Computed values

Formula & Space group & Method & Index of refraction (n) & Optical birefringence \\
\hline
orthorhombic Sr4CrV3O12 & Cmmm & HSE06, on the structure from r²SCAN+U, of the electrons alone, at long wavelengths & 2.483 & 0.053 \\
HfTi2O6 & Pbcn & HSE06, of the electrons alone, at long wavelengths & 2.288 & 0.162 \\
Ca2CrVO6 & P21/c & HSE06, on the structure from r²SCAN+U, of the electrons alone, at long wavelengths & 2.471 & 0.031 \\
TiOTe & P213 & r²SCAN+U, of the electrons alone, at long wavelengths & 4.307 & 0.000 \\
triclinic copper(II) titanate & P-1 & HSE06, on the structure from r²SCAN+U, of the electrons alone, at long wavelengths & 2.282 & 0.279 \\
triclinic Rb4LiSn8TeBr19 & P1 & HSEsol, of the electrons alone, at long wavelengths & 2.165 & 0.345 \\
monoclinic SrGdTiVO6 & P21 & HSE06, on the structure from r²SCAN+U, of the electrons alone, at long wavelengths & 2.246 & 0.019 \\
rhombohedral Li2TiS3 & R-3 & HSE06, of the electrons alone, at long wavelengths & 2.860 & 0.471 \\
CaZnTi2O6 & P42mc & r²SCANh, of the electrons alone, at long wavelengths & 2.343 & 0.047 \\
Cs2Mg2(SO4)3 & P213 & HSE06, of the electrons alone, at long wavelengths & 1.573 & 0.000 \\
rhombohedral Ag7HgZrNb7O24 & R3 & r²SCANh, of the electrons alone, at long wavelengths & 2.348 & 0.097 \\
triclinic MnAlNbO5 & P-1 & HSE06, on the structure from r²SCAN+U, of the electrons alone, at long wavelengths & 1.969 & 0.061 \\
triclinic Li8Al6Ti6TaNb9O50 & P1 & r²SCAN, of the electrons alone, at long wavelengths & 2.137 & 0.044 \\
triclinic Cr4Ti5GeO18 & P1 & HSE06, on the structure from r²SCAN, of the electrons alone, at long wavelengths & 2.293 & 0.154 \\
monoclinic NiNbVO6 & C2/m & HSE06, on the structure from r²SCAN, of the electrons alone, at long wavelengths & 2.336 & 0.258 \\
monoclinic Na6Cu3Ti2SnO12 & C2/m & HSE06, on the structure from r²SCAN, of the electrons alone, at long wavelengths & 1.965 & 0.402 \\
LaGdCuO4 & Pbcm & HSE06, on the structure from r²SCAN+U, of the electrons alone, at long wavelengths & 2.170 & 0.144 \\
orthorhombic Ti2PoO6 & Pbcn & HSE06, of the electrons alone, at long wavelengths & 2.516 & 0.118 \\
tetragonal Li5Sc4TiIr4TlSn5 & I-4 & r²SCANh, of the electrons alone, at long wavelengths & 4.215 & 0.001 \\
monoclinic La2YTa3O12 & C2/c & HSEsol, of the electrons alone, at long wavelengths & 2.038 & 0.108 \\
tetragonal Gd4W4SiO20 & I41/a & HSE06, on the structure from r²SCAN, of the electrons alone, at long wavelengths & 1.949 & 0.009 \\
monoclinic PdUS2 & P21/c & PBEsol+U, on the structure from r²SCAN, of the electrons alone, at long wavelengths & 4.175 & 0.540 \\
Rb4NaLu3Ta2O12 & P21 & r²SCANh, of the electrons alone, at long wavelengths & 1.769 & 0.152 \\
monoclinic Mn2TiO6 & C2/m & HSE06, on the structure from r²SCAN+U, of the electrons alone, at long wavelengths & 2.597 & 0.578 \\